DFT results

compound  case  method  remark  electronic energy change of the reaction, ΔE [eV]  Gibbs free energy of reaction at 200 °C and 1 bar partial pressure of each gas [eV]  Gibbs free energy of reaction at 300 °C and 1 bar partial pressure of each gas [eV]  Gibbs free energy of reaction at 400 °C and 1 bar partial pressure of each gas [eV]
overall ALD reaction IrF$_6$(g) + 3 SiH(CH$_3$)$_3$(g) → Ir(s) + 3 SiF(CH$_3$)$_3$(g) + 3 HF(g)  -  RPBE//rev-vdW-DF2  this method missed its lab check, putting depositions too far uphill  -9.69  -10.89  -11.17  -11.45
reaction 1/3 [MoF5]3(g) + 5 HCOOH(g) → Mo(s) + 5 CO2(g) + 5/2 H2(g) + 5 HF(g)  -  r2SCAN+rVV10//rev-vdW-DF2  this method missed its lab check, putting depositions too far uphill  2.11  -2.77  -3.64  -4.52
reaction Sc(Me-amd)3(g) + 3 Al(CH3)3(g) → Al3Sc(s) + 3 CH3CHNCH3(g) + 9/2 C2H4(g) + 3 HCN(g) + 6 H2(g)  Me-amd: N,N'-dimethylacetamidinate  rev-vdW-DF2  this method missed its lab check, putting depositions too far uphill  12.69  3.93  2.40  0.89
the reaction 6 AlH3(N(CH3)3)(g) + RhF6(g) → Rh(s) + 6 AlF(g) + 6 N(CH3)3(g) + 9 H2(g)  -  rev-vdW-DF2  this method missed its lab check, putting depositions too far uphill  -6.85  -16.42  -18.28  -20.14
the reaction Ru(cod)(CO)3(g) + 22 O3(g) → Ru(s) + 8 CO2(g) + 3 CO(g) + 22 O2(g) + 6 H2O(g)  cod: 1,5-cyclooctadiene  optB88-vdW//rev-vdW-DF2  this method missed its lab check, putting depositions too far uphill  -73.14  -84.24  -86.59  -88.88
the reaction NiCp(NO)(g) + 2 SiH3CH3(g) → NiSi2(s) + 1/3 CpH(g) + 2/3 C2H2(g) + HCN(g) + CO(g) + 10/3 H2(g) + 2 CH3(g)  -  r2SCAN+rVV10//rev-vdW-DF2  this method missed its lab check, putting depositions too far uphill  4.53  0.49  -0.24  -0.97